| crystal | space group | case | functional | result |
|---|---|---|---|---|
| Fr$_{2}$CrSe$_{2}$ | Ibam | - | r2SCAN+rVV10 | shortest Cr–Se bond length 2.53 Å; shortest Fr–Se bond length 3.70 Å |
| RbMnThS$_{3}$ | Cmcm | - | r2SCAN+rVV10 | ΔE$_{f}$ -1.69 eV/atom |
| TiAgAuIn | I$\bar{4}$m2 | - | DFT-r2SCAN | elastic stiffness constant C$_{11}$ 188 GPa; elastic stiffness constant C$_{12}$ 57.9 GPa; elastic stiffness constant C$_{13}$ 113 GPa; elastic stiffness constant C$_{33}$ 124 GPa; elastic stiffness constant C$_{44}$ 68.9 GPa; elastic stiffness constant C$_{66}$ 9.7 GPa |
| Y$_{4}$PdSn$_{3}$ | Pmm2 | tin-119 Mössbauer spectra | DFT-r2SCAN | average Mössbauer isomer shift (IS) referenced to CaSnO$_{3}$ or SnO$_{2}$ 1.85 mm/s |
| LaNpCl$_{6}$ | P$\bar{6}$ | - | r2SCAN+U | 5d-projected electron count per La site in the occupied bands 1.5; 4f-projected electron count per La site in the occupied bands 0.2; occupied La 4f band center relative to the valence band maximum -2.69 eV; 6d-projected electron count per Np site in the occupied bands 1.6; 5f-projected electron count per Np site in the occupied bands 4.2; occupied Np 5f band center relative to the valence band maximum -0.21 eV |
| Sc2Ru5SnB2 | P4/mbm | - | DFT-r2SCAN | volume per atom 13.8 Å³ per atom |
| La$_{2}$Ni$_{4}$RhSi$_{3}$ | P$\bar{4}$m2 | - | DFT-r2SCAN | L* value 76; CIE a* 7; b* 6; chroma C* 9 |
| KSnVSe$_{4}$ | Pm | - | r2SCAN+rVV10 | shortest V–Se bond length 2.58 Å; shortest Sn–Se bond length 2.69 Å; shortest K–Se bond length 3.27 Å |